Relaxed structures from a DFT study of a Ga vacancy near the interface of SiO2 on the polar faces of Al0.25Ga0.75N

They can include metastable forms and reference structures, such as a clean host or a free molecule. Learned potentials proposed many of the starting structures, and made any amorphous part.

A periodic cell (Al20Ga58H6N75O73Si33, charge -3), relaxed in HSE06:
265
Lattice="11.4786 0 0 -0.4415 11.4701 0 0.8757 -0.6175 24.9292" pbc="T T T"
N 8.532 7.233 0.545
N 9.438 4.111 0.697
N 0.226 6.463 0.708
Si 4.207 9.274 0.712
N 6.244 4.944 0.799
N 3.307 5.704 0.781
N 1.937 0.278 0.889
N 10.425 1.056 0.937
N 7.238 1.858 0.895
N 1.077 3.325 0.866
N 10.863 9.53 0.917
N 7.79 10.3 0.891
N 4.157 2.603 0.967
Ga 8.056 5.415 1.25
N 5.349 8.059 1.181
Ga 11.206 4.683 1.331
Ga 10.328 7.687 1.287
N 2.62 8.835 1.315
N 4.601 10.882 1.265
Ga 9.048 2.344 1.412
Ga 2.848 3.938 1.438
Al 5.019 6.258 1.423
Ga 2.009 7.031 1.412
Ga 7.17 8.5 1.388
Ga 6.797 0.042 1.46
Ga 3.761 0.772 1.468
Al 0.659 1.567 1.457
Ga 5.93 3.183 1.479
Al 1.189 9.965 1.48
Al 9.52 10.784 1.461
N 0.651 1.614 3.334
N 11.198 4.663 3.293
N 8.071 5.424 3.266
N 10.319 7.686 3.276
N 9.465 10.763 3.343
N 6.864 0.1 3.411
N 3.702 0.883 3.419
N 9.017 2.38 3.362
N 5.94 3.179 3.424
N 2.835 3.968 3.39
N 5.019 6.15 3.359
N 1.971 6.922 3.398
N 7.247 8.469 3.355
N 1.068 9.999 3.376
Al 2.415 8.726 3.829
Ga 10.351 1.089 3.936
Ga 1.059 3.41 3.944
Ga 9.425 4.186 3.922
Al 6.344 4.946 3.937
Ga 0.191 6.437 3.938
Ga 8.553 7.192 3.935
Al 5.475 7.946 3.857
Ga 10.783 9.473 3.932
Ga 4.614 11.029 3.879
Ga 1.956 0.316 3.976
Ga 7.25 1.874 4.002
Ga 4.153 2.656 3.994
Al 3.292 5.711 3.977
N 4.163 9.214 3.991
Ga 7.692 10.247 3.984
N 5.532 7.902 5.844
N 1.943 0.326 5.917
N 10.334 1.085 5.89
N 7.229 1.834 5.95
N 4.136 2.647 5.95
N 1.011 3.415 5.896
N 9.469 4.18 5.89
N 6.368 4.916 5.851
N 3.258 5.713 5.889
N 0.188 6.395 5.922
N 8.566 7.196 5.899
N 2.32 8.67 5.895
N 10.753 9.482 5.881
N 7.644 10.28 5.948
Al 4.164 9.218 6.025
N 4.636 11.077 5.958
Al 6.783 0.076 6.5
Ga 3.728 0.824 6.502
Ga 0.623 1.607 6.491
Ga 9.006 2.379 6.471
Ga 5.924 3.159 6.517
Ga 2.792 3.931 6.486
Al 11.196 4.652 6.479
Ga 8.106 5.425 6.533
Ga 5.055 6.201 6.523
Al 1.935 6.941 6.454
Ga 10.322 7.701 6.487
Ga 7.207 8.458 6.526
Ga 1.059 9.985 6.456
Ga 9.437 10.759 6.484
N 4.218 9.187 8.319
N 6.793 0.093 8.411
N 0.642 1.566 8.443
N 8.992 2.369 8.404
N 2.812 3.878 8.434
N 11.19 4.619 8.376
N 1.94 6.9 8.392
N 10.285 7.73 8.442
N 1.062 10.06 8.434
N 9.452 10.749 8.435
N 3.672 0.86 8.498
N 5.88 3.203 8.489
N 8.055 5.411 8.508
N 5.087 6.199 8.535
N 7.169 8.45 8.507
Ga 2.439 8.745 8.811
Ga 0.117 6.419 8.941
Ga 4.582 10.963 8.931
Al 1.931 0.329 9.006
Ga 10.315 1.091 8.979
Ga 7.223 1.884 9.034
Al 4.131 2.652 8.953
Ga 3.313 5.637 9.034
Ga 7.66 10.253 9.002
Ga 1.042 3.36 9.073
Ga 9.425 4.138 9.054
Ga 8.524 7.209 9.13
Al 5.43 7.986 9.107
Ga 10.794 9.493 9.055
Al 6.339 4.928 9.164
N 4.09 2.689 10.81
N 2.374 8.666 10.774
N 10.297 1.106 10.894
N 0.16 6.455 10.874
N 7.69 10.274 10.936
N 1.933 0.335 10.968
N 7.268 1.896 10.982
N 0.995 3.277 11.034
N 9.44 4.087 10.98
N 3.223 5.688 11.035
Al 1.897 6.931 11.039
N 4.537 10.98 10.99
N 6.323 4.923 11.135
N 8.542 7.223 11.079
N 5.358 8.052 11.148
N 10.825 9.535 11.068
Ga 3.738 0.908 11.258
Ga 9.444 10.801 11.43
Ga 6.779 0.1 11.511
Ga 1.178 9.98 11.496
Al 0.537 1.503 11.583
Al 9.019 2.346 11.579
Ga 5.841 3.074 11.59
Ga 11.21 4.658 11.557
Al 3.944 9.285 11.59
Ga 2.762 3.865 11.68
Ga 8.165 5.395 11.694
Ga 10.344 7.705 11.742
Ga 7.219 8.526 11.698
Ga 4.975 6.214 11.817
O 2.665 9.603 13.049
O 5.231 2.196 13.111
O 11.683 0.902 13.198
H 2.801 3.796 13.209
O 6.923 -0.061 13.285
O 9.318 2.128 13.275
O 11.366 5.183 13.289
H 10.555 7.845 13.26
O 8.681 5.308 13.43
O 7.513 8.935 13.469
O 4.955 6.161 13.673
O 9.034 11.062 13.926
Si 10.282 1.069 14.002
Si 7.465 10.424 14.063
Si 10.074 5.303 14.222
Si 5.283 2.466 14.682
Si 2.97 9.38 14.659
O 4.189 10.404 14.839
O 6.395 3.641 14.897
O 3.438 7.871 14.897
Si 4.193 6.449 15.056
O 3.788 2.835 15.195
O 10.083 6.614 15.221
O 10.179 4.075 15.264
O 3.008 5.348 15.307
O 10.68 1.535 15.507
O 6.776 10.455 15.548
O 5.757 1.214 15.575
O 1.196 3.326 15.702
O 1.734 9.626 15.677
Si 5.74 -0.376 15.784
Si 2.725 3.849 15.853
Si 11.11 3.025 16.017
O 7.755 5.685 16
Si 7.156 4.178 16.203
Si 8.941 6.766 16.335
O 5.101 6.556 16.439
O 8.554 8.35 16.494
O 10.775 9.787 16.512
O 8.204 3.104 16.792
Si 0.81 9.449 17.005
Si 9.366 9.522 17.275
O 4.74 10.792 17.259
O 3.011 3.854 17.427
O 6.013 4.301 17.35
O 8.524 10.883 17.548
O 10.697 3.142 17.595
O 0.829 7.947 17.668
Si 5.604 5.794 17.811
O 9.456 6.337 17.807
Si 9.149 3.073 18.115
O 1.282 10.553 18.113
O 6.921 6.348 18.634
Si 5.298 -0.209 18.792
Si 3.063 4.688 18.787
O 4.359 5.671 18.83
O 9.785 9.047 18.763
Si 8.411 0.182 18.885
O 8.956 1.688 18.897
O 1.741 5.629 18.868
O 6.829 0.194 18.99
Si 8.465 5.887 19.012
O 4.425 1.122 19.086
O 8.671 4.274 19.099
Si 1.253 7.166 19.055
O 2.565 7.996 19.485
Si 1.548 -0.317 19.624
O 4.402 9.939 19.614
O 1.972 1.227 19.782
O 3.217 3.523 19.89
O 11.494 -0.464 20.062
Si 3.413 1.927 20.087
Si 9.835 9.958 20.108
O 11.556 7.112 20.173
O 8.5 10.846 20.185
O 8.969 6.577 20.366
Si 3.188 9.186 20.359
O 2.027 10.281 20.625
Si 10.23 7.292 21.11
O 9.964 8.882 21.263
O 3.985 1.763 21.572
O 3.65 8.522 21.736
O 5.898 -0.07 21.822
Si 5.13 1.168 22.554
O 10.232 6.802 22.648
O 1.486 7.161 22.799
Si 2.865 7.957 23.054
Ga 5.858 10.26 23.142
O 5.366 4.742 23.223
O 10.844 1.934 23.313
O 6.04 2.193 23.337
O 11.186 4.511 23.294
O 7.853 5.759 23.312
O 1.672 0.224 23.385
O 8.67 3.27 23.447
O 2.671 4.506 23.485
Ga 1.149 5.551 23.65
O 8.354 8.272 23.584
O 10.14 10.272 23.618
O 7.517 10.749 23.607
O 4.299 0.222 23.683
Ga 7.037 4.112 23.7
Si 8.968 6.765 23.709
Si 10.226 3.328 23.798
O 3.792 6.838 23.766
O 2.44 9.352 23.836
Ga 11.422 0.382 23.907
Si 4.047 5.224 23.924
O 5.162 8.894 23.991
Si 2.896 -0.501 24.073
Si 8.695 9.767 24.064
H 8.062 1.264 24.802
H 2.016 2.762 24.774
H 11.753 8.965 24.825
H 5.172 2.025 24.872

A periodic cell (Al20Ga58H6N75O73Si33, charge -3), relaxed in HSE06:
265
Lattice="11.4786 0 0 -0.4415 11.4701 0 0.8757 -0.6175 24.9292" pbc="T T T"
N 8.535 7.225 0.546
Si 4.204 9.228 0.623
N 9.438 4.112 0.705
N 0.227 6.465 0.717
N 6.238 4.951 0.804
N 3.301 5.705 0.792
N 1.921 0.28 0.895
N 10.418 1.058 0.946
N 7.242 1.871 0.9
N 1.073 3.326 0.87
N 10.871 9.526 0.921
N 7.795 10.288 0.907
N 4.63 10.975 0.856
N 4.155 2.623 0.982
Ga 8.053 5.413 1.247
N 5.346 8.072 1.227
Ga 11.205 4.686 1.333
Ga 10.328 7.685 1.288
N 2.636 8.857 1.311
Ga 6.801 0.048 1.428
Ga 3.766 0.777 1.416
Ga 9.049 2.348 1.418
Ga 2.839 3.943 1.446
Al 5.015 6.257 1.428
Ga 2.01 7.045 1.407
Ga 7.18 8.492 1.387
Al 0.652 1.571 1.46
Ga 5.931 3.192 1.479
Al 1.19 9.969 1.478
Al 9.524 10.781 1.46
N 0.655 1.612 3.337
N 11.197 4.663 3.297
N 8.069 5.422 3.268
N 10.318 7.685 3.278
N 9.461 10.764 3.344
N 6.826 0.085 3.378
N 3.724 0.854 3.378
N 9.014 2.374 3.368
N 5.939 3.177 3.425
N 2.831 3.964 3.398
N 5.015 6.15 3.363
N 1.975 6.929 3.397
N 7.249 8.464 3.357
N 1.066 9.994 3.374
Al 5.468 7.956 3.83
Al 2.419 8.733 3.83
Ga 10.352 1.086 3.935
Ga 1.055 3.409 3.947
Ga 9.421 4.184 3.922
Al 6.342 4.947 3.936
Ga 0.193 6.439 3.935
Ga 8.553 7.188 3.936
Ga 10.78 9.471 3.93
Ga 1.964 0.311 3.959
Ga 7.244 1.865 3.988
Ga 4.153 2.645 3.974
Al 3.29 5.71 3.976
N 4.166 9.238 3.98
Ga 7.684 10.245 3.968
Ga 4.615 11.052 3.982
N 6.366 4.913 5.85
N 5.526 7.903 5.835
N 1.949 0.326 5.905
N 10.335 1.083 5.888
N 7.227 1.826 5.939
N 4.134 2.638 5.934
N 1.01 3.413 5.899
N 9.467 4.178 5.89
N 3.256 5.712 5.889
N 0.187 6.396 5.921
N 8.564 7.196 5.9
N 2.324 8.67 5.894
N 10.753 9.482 5.879
N 7.638 10.283 5.936
Al 4.164 9.209 6.049
N 4.636 11.079 5.986
Al 6.792 0.077 6.516
Ga 3.718 0.832 6.517
Ga 0.623 1.604 6.488
Ga 9.005 2.377 6.466
Ga 5.922 3.155 6.508
Ga 2.793 3.928 6.479
Al 11.195 4.653 6.477
Ga 8.104 5.424 6.531
Ga 5.054 6.201 6.517
Al 1.934 6.94 6.453
Ga 10.322 7.701 6.486
Ga 7.203 8.458 6.517
Ga 1.059 9.986 6.452
Ga 9.435 10.757 6.478
N 4.215 9.188 8.31
N 6.794 0.092 8.418
N 0.642 1.564 8.44
N 8.991 2.367 8.399
N 2.814 3.876 8.428
N 11.189 4.62 8.373
N 1.94 6.902 8.39
N 10.285 7.732 8.441
N 1.061 10.061 8.432
N 9.451 10.748 8.427
N 3.671 0.861 8.501
N 5.878 3.201 8.481
N 8.053 5.409 8.504
N 5.086 6.199 8.53
N 7.167 8.451 8.5
Ga 2.436 8.746 8.813
Ga 0.116 6.421 8.94
Ga 4.581 10.963 8.936
Al 1.929 0.329 9.009
Ga 10.312 1.086 8.98
Ga 7.222 1.887 9.034
Al 4.131 2.654 8.956
Ga 9.424 4.137 9.048
Ga 3.313 5.637 9.03
Ga 7.666 10.251 9.004
Ga 1.042 3.361 9.066
Ga 8.523 7.208 9.123
Al 5.429 7.986 9.103
Ga 10.79 9.497 9.058
Al 6.337 4.927 9.159
N 4.09 2.69 10.81
N 2.374 8.668 10.777
N 10.296 1.104 10.894
N 0.159 6.458 10.872
N 7.693 10.274 10.935
N 1.935 0.337 10.968
N 7.267 1.898 10.98
N 0.996 3.281 11.026
N 9.44 4.088 10.972
N 3.222 5.688 11.031
Al 1.897 6.932 11.04
N 4.535 10.981 10.986
N 6.321 4.922 11.131
N 8.541 7.221 11.072
N 5.356 8.053 11.141
N 10.822 9.54 11.071
Ga 3.74 0.91 11.266
Ga 6.78 0.1 11.5
Ga 1.175 9.983 11.493
Ga 9.44 10.804 11.466
Al 0.538 1.508 11.574
Al 9.019 2.349 11.573
Ga 5.841 3.075 11.593
Ga 11.209 4.66 11.552
Al 3.944 9.288 11.596
Ga 2.76 3.867 11.678
Ga 8.165 5.395 11.689
Ga 10.342 7.707 11.739
Ga 7.219 8.524 11.687
Ga 4.974 6.215 11.813
O 5.23 2.186 13.11
O 2.681 9.611 13.054
O 11.695 0.924 13.194
H 2.801 3.793 13.206
O 6.918 -0.07 13.274
O 9.317 2.138 13.269
O 11.366 5.182 13.284
H 10.548 7.845 13.257
O 8.681 5.304 13.423
O 7.522 8.928 13.458
O 4.953 6.166 13.668
O 9.047 11.063 13.857
Si 10.288 1.081 13.987
Si 7.474 10.42 14.039
Si 10.073 5.3 14.218
Si 5.285 2.453 14.684
Si 2.973 9.375 14.668
O 6.395 3.629 14.896
O 3.416 7.856 14.897
O 4.21 10.374 14.865
Si 4.187 6.442 15.053
O 3.788 2.82 15.195
O 10.08 6.613 15.213
O 10.182 4.072 15.258
O 3.01 5.332 15.293
O 10.669 1.528 15.499
O 6.811 10.461 15.532
O 5.758 1.198 15.573
O 1.196 3.311 15.695
O 1.729 9.633 15.676
Si 5.769 -0.391 15.79
Si 2.724 3.837 15.849
Si 11.108 3.018 16.013
O 7.756 5.682 15.993
Si 7.157 4.174 16.2
Si 8.942 6.765 16.331
O 5.098 6.552 16.433
O 8.558 8.349 16.498
O 10.765 9.807 16.524
O 8.206 3.102 16.791
Si 0.803 9.457 17.006
O 6.013 4.299 17.345
Si 9.358 9.525 17.289
O 4.812 10.765 17.276
O 3.008 3.854 17.421
O 10.698 3.137 17.59
O 8.498 10.874 17.571
O 0.809 7.948 17.653
Si 5.605 5.793 17.806
O 9.46 6.33 17.8
Si 9.151 3.071 18.115
O 1.288 10.551 18.118
O 6.925 6.346 18.625
Si 5.314 -0.211 18.804
Si 3.064 4.689 18.782
O 4.361 5.669 18.825
O 9.784 9.048 18.774
Si 8.411 0.184 18.915
O 8.963 1.688 18.899
O 1.745 5.635 18.862
O 4.419 1.118 19.04
Si 8.469 5.887 19.007
Si 1.257 7.174 19.04
O 6.831 0.215 19.058
O 8.674 4.274 19.096
O 2.572 8.018 19.428
Si 1.561 -0.324 19.636
O 4.409 9.955 19.645
O 1.992 1.217 19.803
O 3.22 3.52 19.88
O 11.505 -0.465 20.067
Si 3.438 1.924 20.071
Si 9.845 9.959 20.12
O 11.57 7.119 20.171
O 8.519 10.856 20.207
O 8.978 6.581 20.355
Si 3.193 9.173 20.357
O 2.029 10.264 20.635
Si 10.239 7.291 21.106
O 9.978 8.881 21.272
O 4.064 1.766 21.531
O 3.612 8.445 21.709
O 5.903 -0.117 22.04
Si 5.137 1.186 22.599
O 10.224 6.783 22.638
O 1.441 7.188 22.832
Si 2.843 7.961 23.053
O 5.351 4.781 23.227
O 10.817 1.926 23.319
O 11.185 4.504 23.305
O 7.844 5.751 23.32
O 1.628 0.215 23.372
O 6.034 2.245 23.368
O 8.662 3.276 23.464
O 2.652 4.49 23.493
Ga 5.848 10.344 23.507
O 8.364 8.262 23.601
O 7.602 10.781 23.628
O 4.201 0.371 23.738
Ga 7.013 4.104 23.696
Ga 1.141 5.557 23.655
Si 8.965 6.753 23.705
O 10.196 10.218 23.664
Si 10.217 3.326 23.804
O 3.708 6.823 23.817
O 2.485 9.386 23.82
Ga 11.394 0.376 23.912
Si 4.023 5.219 23.933
O 5.208 8.727 23.907
Si 2.863 -0.47 24.071
Si 8.727 9.752 24.073
H 8.079 1.28 24.806
H 2.016 2.767 24.779
H 11.744 8.965 24.829
H 5.165 2.062 24.888

A periodic cell (Al20Ga58H6N75O73Si33, charge +4, net moment 1 μB), relaxed in HSE06:
265
Lattice="11.4786 0 0 -0.4415 11.4701 0 0.8757 -0.6175 24.9292" pbc="T T T"
N 5.642 7.896 0.42
N 8.655 7.173 0.482
N 9.466 4.147 0.615
N 6.308 4.941 0.621
N 0.206 6.488 0.644
N 3.356 5.81 0.714
N 4.726 10.808 0.736
N 7.282 1.921 0.769
N 1.111 3.466 0.79
N 10.829 9.581 0.841
N 4.124 9.89 0.765
N 7.874 10.351 0.801
N 1.956 0.586 0.884
N 10.479 1.131 0.872
N 4.218 2.782 0.869
Ga 8.122 5.426 1.227
Ga 7.249 8.501 1.248
Ga 11.185 4.733 1.302
Al 5.13 6.307 1.279
Ga 10.368 7.733 1.286
Al 0.993 10.299 1.283
Ga 9.115 2.415 1.359
Ga 6 3.242 1.438
Ga 2.864 4.064 1.383
Ga 1.882 6.829 1.426
Al 9.573 10.873 1.443
Ga 7.142 0.185 1.46
Al 0.613 1.775 1.47
Ga 3.562 1.211 1.576
N 1.19 10.038 3.132
N 11.234 4.728 3.241
N 8.106 5.474 3.192
N 5.091 6.271 3.204
N 10.347 7.754 3.225
N 7.231 8.517 3.206
N 6.846 0.132 3.298
N 0.694 1.696 3.309
N 9.04 2.425 3.29
N 5.983 3.252 3.34
N 2.882 4.054 3.308
N 2.021 7.06 3.284
N 9.506 10.83 3.294
N 3.796 0.928 3.371
N 4.192 9.272 3.57
Ga 9.457 4.233 3.923
Al 6.394 5.022 3.907
Al 3.365 5.795 3.925
Ga 0.183 6.497 3.944
Ga 8.573 7.247 3.899
Al 5.55 7.98 3.914
Al 2.396 8.801 3.947
Ga 10.828 9.529 3.891
Ga 1.98 0.377 3.955
Ga 10.382 1.161 3.956
Ga 7.286 1.948 3.993
Ga 4.216 2.774 4.015
Ga 1.098 3.494 3.965
Ga 7.737 10.275 3.958
Ga 4.668 11.105 4.013
N 1.986 0.372 5.848
N 6.379 5.003 5.79
N 3.293 5.793 5.801
N 8.577 7.276 5.835
N 5.483 8.047 5.799
N 2.435 8.775 5.833
N 10.832 9.546 5.809
N 10.372 1.145 5.863
N 7.244 1.876 5.895
N 4.171 2.701 5.905
N 1.051 3.482 5.872
N 9.495 4.24 5.851
N 0.234 6.475 5.865
N 7.676 10.339 5.877
N 4.657 11.062 5.924
Al 6.832 0.126 6.535
Ga 3.745 0.89 6.536
Ga 0.66 1.665 6.52
Ga 9.037 2.43 6.493
Ga 5.96 3.231 6.537
Ga 2.825 4.005 6.503
Al 11.229 4.719 6.491
Ga 8.131 5.491 6.537
Ga 5.07 6.266 6.544
Al 1.978 7.003 6.46
Ga 10.35 7.775 6.502
Ga 7.239 8.532 6.547
Al 4.198 9.28 6.483
Ga 1.095 10.068 6.522
Ga 9.487 10.815 6.489
N 1.968 6.978 8.335
N 6.805 0.131 8.405
N 0.69 1.601 8.437
N 9.016 2.404 8.39
N 2.845 3.946 8.411
N 11.22 4.685 8.356
N 10.321 7.792 8.427
N 4.221 9.254 8.373
N 1.104 10.12 8.449
N 9.483 10.786 8.401
N 3.709 0.913 8.456
N 5.908 3.252 8.462
N 8.074 5.463 8.473
N 5.101 6.264 8.507
N 7.181 8.502 8.483
Ga 2.422 8.778 8.945
Ga 10.348 1.12 9.017
Al 4.152 2.704 8.98
Ga 0.158 6.478 8.987
Ga 7.703 10.304 9.048
Al 1.995 0.394 9.106
Ga 7.249 1.93 9.07
Ga 1.066 3.412 9.089
Ga 9.453 4.185 9.057
Ga 3.314 5.71 9.075
Ga 8.557 7.253 9.147
Ga 10.817 9.557 9.134
Ga 4.598 11.062 9.068
Al 6.359 4.976 9.18
Al 5.46 8.027 9.185
N 4.109 2.747 10.799
N 10.323 1.126 10.904
N 0.186 6.492 10.905
N 2.387 8.699 10.853
N 2.024 0.401 11.041
N 7.275 1.925 11.005
N 1.013 3.318 11.02
N 9.455 4.116 10.953
N 3.229 5.741 11.034
N 7.724 10.301 10.951
N 4.549 11.032 11.035
N 6.33 4.949 11.131
N 8.566 7.244 11.075
N 10.857 9.588 11.113
Al 1.905 6.972 11.221
N 5.369 8.083 11.159
Ga 6.814 0.117 11.552
Ga 3.836 1.025 11.561
Al 0.57 1.54 11.607
Al 9.046 2.38 11.589
Ga 5.838 3.094 11.604
Ga 11.215 4.678 11.578
Ga 1.21 10.056 11.63
Ga 9.461 10.841 11.599
Ga 2.773 3.91 11.681
Ga 8.179 5.41 11.706
Ga 7.242 8.544 11.709
Al 3.965 9.336 11.669
Ga 10.359 7.746 11.787
Ga 4.985 6.23 11.857
O 5.04 1.949 13.03
O 2.626 9.659 13.117
O 11.702 0.901 13.199
H 2.835 3.831 13.202
O 6.906 -0.096 13.319
O 9.328 2.122 13.272
O 11.336 5.107 13.323
H 10.56 7.843 13.308
O 8.65 5.181 13.423
O 7.521 8.897 13.476
O 4.896 6.087 13.684
O 9.056 11.023 13.744
Si 10.289 1.052 13.982
Si 7.472 10.385 14.06
Si 10.031 5.175 14.25
Si 5.132 2.219 14.65
Si 2.907 9.226 14.71
O 6.31 3.342 14.828
O 3.157 7.647 14.802
O 4.313 9.978 14.901
O 3.646 2.635 15.122
Si 4.069 6.316 15.051
O 9.997 6.494 15.23
O 10.111 3.954 15.308
O 2.962 5.151 15.321
O 10.601 1.398 15.523
O 5.537 0.956 15.551
O 6.856 10.428 15.576
O 1.101 3.184 15.772
O 1.724 9.586 15.767
Si 5.297 10.862 15.816
Si 2.645 3.662 15.864
O 7.68 5.449 15.967
Si 11.018 2.885 16.073
Si 7.052 3.942 16.144
Si 8.843 6.55 16.337
O 4.985 6.478 16.429
O 8.446 8.133 16.571
O 10.694 9.575 16.613
O 8.058 2.861 16.822
Si 0.767 9.371 17.064
O 5.872 4.147 17.237
Si 9.28 9.273 17.349
O 4.745 10.553 17.31
O 2.991 3.625 17.43
O 10.554 2.919 17.643
Si 5.521 5.641 17.744
O 8.431 10.618 17.733
O 9.382 6.088 17.801
O 0.93 7.905 17.784
Si 9.008 2.83 18.143
O 1.129 10.517 18.184
O 6.847 6.147 18.604
Si 5.151 -0.367 18.805
Si 3.03 4.513 18.751
O 1.727 5.482 18.815
O 4.32 5.49 18.818
O 9.685 8.795 18.86
Si 8.254 -0.039 18.981
O 4.266 0.966 19.031
O 8.825 1.449 18.997
Si 8.367 5.644 18.976
O 6.683 -0.024 19.142
O 8.529 4.035 19.134
Si 1.301 7.007 19.088
Si 1.346 -0.429 19.699
O 2.572 7.747 19.784
O 4.217 9.891 19.793
O 3.118 3.382 19.912
O 1.871 1.066 19.992
Si 3.329 1.796 20.074
O 10.814 10.889 20.125
O 11.562 6.893 20.177
Si 9.713 9.717 20.175
O 8.902 6.336 20.356
O 8.23 10.488 20.382
Si 3.01 9.098 20.505
O 1.733 10.064 20.703
Si 10.2 7.042 20.993
O 9.917 8.621 21.321
O 4.078 1.682 21.523
O 6.204 0.112 21.817
O 3.451 8.706 22.044
Ga 6.788 10.147 22.043
Si 5.29 1.24 22.464
O 10.322 6.431 22.554
O 6.287 8.463 22.668
O 1.251 7.464 23.093
O 6.072 2.524 23.167
O 8.942 3.871 23.208
O 2.825 5.003 23.243
O 5.385 5.947 23.246
O 1.792 0.469 23.327
O 11.648 4.181 23.276
O 7.745 6.095 23.251
Si 2.617 8.234 23.314
O 10.458 1.803 23.352
O 7.844 10.738 23.391
Ga 1.118 5.672 23.548
Ga 7.208 3.955 23.626
Si 6.486 7.163 23.6
O 8.77 8.262 23.608
O 10.465 10.247 23.623
O 4.471 0.39 23.706
Si 10.364 3.352 23.724
Si 9.21 6.715 23.678
Ga 11.519 0.468 23.815
Si 3.982 5.748 23.995
Si 8.981 9.803 23.976
Si 3.013 -0.176 24.072
O 2.479 9.6 24.284
O 3.484 7.309 24.393
H 8.166 1.235 24.677
H 1.997 2.856 24.696
H 11.617 9.023 24.75
H 5.156 2.15 24.777
